Calculated properties

rev-vdW-DF2 run on clean niobium (110) surface, ordered monolayer of the carboxylic acid C7H6O2 (R-COOH → RCOO* + ½ H2, R = phenyl), 4.34 molecules per nm², 2 per cell (remark: this kind of calculation missed its lab check; such changes were mostly too negative; a carboxylate has bent over, and binds through its carbon too) finished: change in work function on coating = -1.18 eV
optB88-vdW on rev-vdW-DF2 geometries run on clean gold (111) surface, ordered monolayer of the carboxylic acid C7H5F9O2 (R-COOH → RCOO* + ½ H2, R = 1H,1H,2H,2H-perfluorohexyl), 2.75 molecules per nm², 1 per cell (remark: this kind of calculation missed its lab check; such changes were mostly too negative; noisy by about 0.05 eV; without the herringbone reconstruction) finished: change in work function on coating = 0.11 eV
optB88-vdW on rev-vdW-DF2 geometries run on adsorbate-free rutile-type SnO₂(110), ordered monolayer of the carboxylic acid C12H22O2 (R-COOH → RCOO* + H*, R = undec-10-enyl, H* on a surface anion), 2.33 molecules per nm², 1 per cell (remark: this kind of calculation missed its lab check; sensitive to the slab's thickness; such changes were mostly too negative) finished: change in work function on coating (the step in the vacuum level, with no band bending) = -1.93 eV
optB88-vdW on rev-vdW-DF2 geometries run on bare CoSi2(111), ending in a Si-Co-Si trilayer, ordered monolayer of the thiol C10H5F17S (R-SH → RS* + ½ H2, R = 1H,1H,2H,2H-perfluorodecyl), 2.34 molecules per nm², 2 per cell (remark: this kind of calculation missed its lab check; such changes were mostly too negative; noisy by about 0.05 eV) finished: change in work function on coating = -0.31 eV